Computed values

Crystal & Space group & System & Functional & Remark & Result & measured \\
\hline
tetragonal lead iron tantalate(100) slab & I4/m & 11.2 Å thick film & r2SCAN+rVV10 & not the ground state; doubtful: the cells may differ in a second way, such as a distortion that only some of them made, so their differences needn't come from the stated change & calculated E$_g$ 1.16 eV & - \\
orthorhombic Mo1 Nb11(010) slab & Cmmm & 6.9 Å thick film & r2SCAN+D3(BJ)-ATM & - & surface energy 2.54 J/m2 & - \\
CaPdIn2 & Cmcm & (001) surface, 7.7 Å film & PBEsol & - & work function 3.88 eV & - \\
tetragonal Hf1 Sc1 Zn2(110) slab & P4/mmm & 6.9 Å thick film & r2SCAN+SOC & - & average DOS within approximately ±0.2 eV of the Fermi level 1.050 states/eV per atom & - \\
orthorhombic Ag5 Au1 Zn6(010) slab & Cmmm & 6.6 Å thick film & HSE06 & doubtful & average DOS within approximately ±0.2 eV of the Fermi level 0.315 states/eV per atom & - \\
orthorhombic vanadium oxytrifluoride & Cmc2$_1$ & 2D slab, 1L & HSE06+D3 & - & calculated E$_g$ 5.20 eV & - \\
tetragonal Ga2 S2 Te1 & I4$_1$md & - & PET-MAD-S 1.6 (machine-learned potential) & - & Hill shear modulus 22.77 GPa; E$_{Hill}$ 55.05 GPa; c$_{11}$ 66.17 GPa; c$_{12}$ 14.41 GPa; c$_{13}$ 15.44 GPa; c$_{33}$ 61.06 GPa & - \\
Pb3CdSn3Te7 & P1 & neutral Pb vacancy (site 2 of 3), 28-atom cell & optB88-vdW & - & calculated widest gap in the density of states around E$_F$ 0.340 eV; calculated HOMO-LUMO energy gap ΔE$_{HL}$ 0.000 eV & - \\
monoclinic C2 Hf4 N5 Zr3 & Cm & P dopant on a C site (next to 3 Hf and 3 Zr), 1-in-6 replacement & r2SCAN & - & a-axis lattice constant 5.661 Å; unit-cell parameter b 3.268 Å; c lattice constant 18.72 Å; average bond length at the dopant site (6 nearest neighbors) 2.467 Å; relative variation of the volume per atom 1.953 % & - \\
Cu3Au-type Pt$_3$In & - & Nb dopant on an In site, 1-in-8 replacement & PBEsol & doubtful & ΔE$_{sub}$ -2.05 eV & - \\
LiMgInO3 & Imm2 & (010) surface, 8.6 Å film & SevenNet-0+D3(BJ) (machine-learned potential) & - & surface energy 1.15 J/m2 & - \\
chalcopyrite zinc tin nitride(110) slab & I$\bar{4}$2d & 8.4 Å thick film & HSE06 & - & mean nearest-neighbour (NN) spacing 1.999 Å; height difference between the highest and lowest nuclei in the film 6.913 Å; minimum interatomic distance 1.908 Å & - \\
monoclinic Co1 Cu6 Ni4 Ru1 & Cm & - & r2SCAN & doubtful: it includes the strain energy of another functional's geometry & formation energy referenced to the Pm phases of RuNi$_2$Cu$_3$ and CoNi$_2$Cu$_3$ 3.182 meV atom⁻¹ & - \\
orthorhombic In1 Sn5(010) slab & Cmmm & 7.2 Å thick film & PBEsol & doubtful & surface energy 0.52 J/m2 & - \\
rhombohedral Ag1 In4 Sb1 Se8 & R3m & - & r2SCAN+SOC & - & average DOS within approximately ±0.4 eV of the Fermi level 0.135 states/eV per atom & - \\
Ga2 S1 Te1 & - & 2D slab & PBEsol & - & orientationally averaged effective hole mass (harmonic average) 0.208 m_0; highest zone-center phonon frequency of the computed cell 335.6 cm⁻¹ & - \\
cubic copper(I) tetracyanoborate & P$\bar{4}$3m & W dopant on a Cu site, 1-in-4 replacement & OFR2 & doubtful: it includes the strain energy of another functional's geometry & ΔE$_{sub}$ 3.25 eV & - \\
tetragonal sodium tetraiodoaluminate & I$\bar{4}$ & - & HISS+SOC & - & calculated E$_g$ 5.07 eV & - \\
rhombohedral Au2 Cu3 In1 Sn6(11$\bar{2}$0) slab & R$\bar{3}$ & 3.7 Å thick film & HSE12s & doubtful & work function 4.42 eV & - \\
rhombohedral Ge1 Pd4 Se8 & R$\bar{3}$m & neutral interstitial H, 26-atom host supercell & HSE06 & - & average DOS within approximately ±0.4 eV of the Fermi level 0.314 states/eV per atom & - \\
PbFCl-type bismuth oxybromide & - & - & rev-vdW-DF2 & - & calculated direct band gap 2.285 eV & smallest direct gap = 3.0 eV (293 K, optical absorption) \\
monoclinic Al1 Ga6 In1 S2 Te6 & Cm & - & PET-OMat-S+D3(BJ) (machine-learned potential) & - & enthalpy of formation -0.40 eV atom⁻¹ & - \\
tetragonal Au1 Cu2 Zn1 & I$\bar{4}$m2 & - & MACE-MPA-0 (machine-learned potential) & - & c$_{44}$ 54.48 GPa; VRH Poisson's ratio 0.366; longitudinal acoustic velocity (polycrystalline average) 3.903 km/s; transverse acoustic velocity v$_T$ in polycrystalline form 1.792 km/s; Θ$_D$ (elastic) 249.2 K & - \\
L12 MnNi$_3$ & - & - & LDA & - & average DOS within approximately ±0.4 eV of the Fermi level 1.185 states/eV per atom; spin polarisation in the vicinity of the Fermi level 33.17 %; largest single-site spin moment (m$_{max}$) 2.683 μB & ordered moment = 3.18 μB (for Mn, ordered alloy, average Mn moment) \\